Computed values

[DFT (r2SCAN)] hcp Fe (space group P63/mmc): states at the Fermi level per eV per atom of its element (Fe 3d) = 0.87
[DFT (r2SCAN)] BaAg6Sn4 (space group P-6m2, no. 187): states at the Fermi level per eV per atom of its element (Ba 5d) = 0.46, states at the Fermi level per eV per atom of its element (Ag 4d) = 0.080, states at the Fermi level per eV per atom of its element (Sn 5s) = 0.082, states at the Fermi level per eV per atom of its element (Sn 5p) = 0.68
[r²SCAN+rVV10] Y8AsP3Te3 (space group R-3m, no. 166): states at the Fermi level per eV per atom of its element (Y 4d) = 0.71, states at the Fermi level per eV per atom of its element (As 4s) = 0.003, states at the Fermi level per eV per atom of its element (As 4p) = 0.041, states at the Fermi level per eV per atom of its element (P 3p) = 0.066, states at the Fermi level per eV per atom of its element (Te 5s) = 0.003, states at the Fermi level per eV per atom of its element (Te 5p) = 0.090
[DFT (r2SCAN)] Ag3As (space group I4/mmm): states at the Fermi level per eV per atom of its element (Ag 4d) = 0.041, states at the Fermi level per eV per atom of its element (As 4s) = 0.034, states at the Fermi level per eV per atom of its element (As 4p) = 0.45